Calculated properties

rev-vdW-DF2 predicts that the reaction Si3H8* → SiH3SiH2* + SiH3* on Si-terminated tetragonal MoSi2(112) precovered with 12.1 O per nm² (1.24 nm² of surface per periodic cell) (remark: this method missed its lab check on clean surfaces' barriers; the layer has a lower arrangement that the search missed; the surface itself rearranges; may include a further rebuilding of the surface; a lower path, on which other bonds change too, may exist; only an estimate, as no saddle converged) has an apparent activation energy relative to the gas-phase reactant of 0.45 eV.

RPBE//rev-vdW-DF2 predicts that the decomposition of surface-bound MoO<sub>2</sub>Br<sub>2</sub> to surface-bound MoOBr<sub>2</sub> and O on Mo(110) with 5.3 coadsorbed H atoms per nm² (1.12 nm² of surface per periodic cell) (remark: the barrier may be too high, as the path starts above the reactants' lowest state) has an apparent activation energy relative to the gas-phase reactant of -2.60 eV and a coverage-induced shift of the transition-state energy from its clean-surface value, both relative to the gas phase of 0.37 eV.